First-principles data

* freestanding ZrO2 membrane with (001) faces and 6 cation layers, derived from the polar oIII polymorph (Pca2_1), polar axis c, 1×2 cell, with 2 × (OH⁻ added on the positive face and H⁺ added on the negative face), doped with 1 Ce for Zr per 53 Å² cell, dopants in the outermost cation layer at the polarization's positive face: r2SCAN+rVV10 (remark: not checked against measurements; sensitive to the arrangement of H) change on doping in the vacuum-level step (polarization's positive face minus polarization's negative face) 0.01 eV
* bare β-Ga2O3(010), surface O atom (bonded to 2 Ga, and to Al of the adsorbate; 0.4 Å above the adsorbate-free surface's top heavy atom) beside reacted AlEt3 (split into C4H10Al (on Ga and O) and C2H5 (on Ga)), coverage 0.73 per nm²: HSE06 ΔSCF on r2SCAN+rVV10 geometries (remark: its lab check passed, but had no case like this; the surface is metastable, as it has a lower form; other products may be lower) core-level O 1s binding energy (from the vacuum level of the adsorbate-free surface, calibrated to one measured line) 537.73 eV, core-level O 1s binding-energy shift (relative to the substrate's own line) 1.44 eV
* InSb (F-43m) with Ge on 3.12% of the In sites (4.5×10²⁰ cm⁻³), periodic array of neutral dopants, at the undoped r2SCAN+rVV10 lattice, no spin-orbit coupling: LAK on r2SCAN geometries (remark: the same calculation in HSE06 missed its lab check; the sampled k-points may miss some valleys) rise of the absorption edge (undoped host with as many electrons in jellium) 0.930 eV, optical effective mass (undoped host with as many electrons in jellium) 0.185 m_e, unscreened plasma energy (undoped host with as many electrons in jellium) 1.83 eV
* AlSb (F-43m), Si on Al's site at the Sb core of the 30° Shockley partial, Burgers vector 1/6⟨112⟩, line along ⟨110⟩, glide plane (111), core structure: glide set, with its core atoms paired along the line, one defect per 17.5 Å of line: dielectric-dependent r2SCAN hybrid on r2SCAN geometries (remark: the same calculation in r2SCAN missed its lab check in Si; the core shifts or is rebuilt, so it depends on the defects' spacing; includes the potential of a charged line, which depends on the cell) binding energy to the dislocation (positive if they attract, Fermi level at mid-gap, charge -1 at the core and +1 in the bulk) 0.46 eV
* Si(110), with one H on each top Si atom, then modified (H replaced by F: 4.8 per nm²), recoil ejection of SiF from the surface, kick along the outward normal to the group SiF as a whole, which has 3 Si-Si bonds to the surface and whose Si lies 1.29 Å below the highest atom, 1.25 nm² cell at 0 K: HSE06 on r2SCAN geometries (remark: the same calculation in r2SCAN missed its lab check on differences between elements' cohesive energies) frozen-atom removal energy (to take neutral SiF far away with every atom frozen) 6.61 eV
* otherwise clean 2×2 reconstruction of the InP(111)A face, reaction AsH3(g) + Cl* → AsH2* + HCl(g) (exchange with a surface group; the molecule's H atom bonds to the surface group's Cl atom, and the rest of the molecule stays on the surface) at a surface In atom, a neighbouring P bears H, 1.80 nm² cell: r2SCAN+rVV10 zero-point correction to the adsorption energy before reaction 0.05 eV, zero-point correction to the reaction energy (from the separated reactants to the separated products) -0.03 eV
* hydroxylated h-La2O3(0001) with 10.0 OH nm⁻², surface O atom (bonded to 4 La; 3.4 Å below the adsorbate-free surface's top heavy atom) beside reacted SiCl4 (split into Cl3Si (on O) and Cl (on La)), coverage 0.83 per nm²: r2SCAN on r2SCAN+rVV10 geometries (remark: one of several forms of this termination; the surface is metastable, as it has a lower form; other products may be lower; a little less sure, as it converged slowly) Bader charge of O (with the core hole, counting its charge) -0.86 e
* 4H-SiC (P63mc), Be on Si's site, 4H polytype, charge -2, on the Si site with 4 C at 1.89 to 1.90 Å, atom: C with 3 Si at 1.83 to 1.84 Å and 1 Be at 1.90 Å, 1.9 Å from the defect: r2SCAN ΔSCF (remark: such values missed their lab check) core-level C 1s binding-energy shift (relative to the same site in the perfect crystal) -1.76 eV, core-level C 1s binding-energy shift (relative to the mean over C's sites in the perfect crystal) -1.73 eV, initial-state part of the C 1s shift (relative to the same site in the perfect crystal) -1.75 eV, final-state (screening) part of the C 1s shift (relative to the same site in the perfect crystal) -0.01 eV